First-principles data

one-shot HSE06 on r²SCAN+rVV10 orbitals and geometries predicts that a free-standing (011) film of 5 cation layers cut from polar orthorhombic (Pmn21) HfO2 (indexed on a 3.4 × 5.1 × 3.8 Å cell, with 1 × (OH⁻ added on the positive face and H⁺ added on the negative face) per 43 Å² cell, faces named by its polarization as cut) (remark: not checked against measurements; the film left that phase as it relaxed, and what it became depends on the search; sensitive to the arrangement of H; the k-mesh can miss a band edge) has an ionisation energy (polarization's positive face) of 6.24 eV, an ionisation energy (polarization's negative face) of 7.40 eV, an electron affinity (polarization's positive face) of 1.17 eV, an electron affinity (polarization's negative face) of 2.33 eV and a theoretical band gap (counting any surface states) of 5.07 eV.

HSE06 on r²SCAN+rVV10 geometries predicts that a free-standing (110) film of 6 cation layers cut from tetragonal (P42/nmc) ZrO2 (indexed on a 3.6 × 3.6 × 5.2 Å cell, with 2 × (O replaced by NH) on each face per 26 Å² cell) (remark: not checked against measurements; it may have no barrier to the lower form; sensitive to the arrangement of H; only metastable; the k-mesh can miss a band edge) has an ionisation energy (mean of both faces) of 6.17 eV, an electron affinity (mean of both faces) of 2.01 eV and a theoretical band gap (counting any surface states) of 4.16 eV.

one-shot HSE06 on r²SCAN+rVV10 orbitals and geometries predicts that a free-standing (010) film of 6 cation layers cut from polar orthorhombic (Pca21) Hf0.5Zr0.5O2 (polar axis c, Hf and Zr in alternate planes, 1×2 cell, bare) (remark: this method missed its lab check; it may have no barrier to the lower form; only metastable; the k-mesh can miss a band edge) has an ionisation energy (from the bulk band edge, mean of both faces) of 8.48 eV.

r²SCAN+rVV10 predicts that a free-standing (100) film of 6 cation layers cut from β (C2/m) Ga2O3 (indexed on a 12.2 × 3.0 × 5.8 Å cell, 2×1 cell, with 1 H2O taken up on each face per 35 Å² cell) (remark: not checked against measurements; sensitive to the arrangement of H; the k-mesh can miss a band edge) has an ionisation energy (mean of both faces) of 6.55 eV, an electron affinity (mean of both faces) of 3.59 eV and a theoretical band gap (counting any surface states) of 2.97 eV.

HSE06 on r²SCAN+rVV10 geometries gives a free-standing (0001) film of 4 cation layers cut from layered hexagonal (P63/mmc) GaN (bare slab, Miller indices for a 3.3 × 3.3 × 4.7 Å cell) (remark: this method missed its lab check; the k-mesh can miss a band edge) an ionisation energy (from the bulk band edge, face with the higher vacuum level) of 5.33 eV and an ionisation energy (from the bulk band edge, face with the lower vacuum level) of 5.30 eV.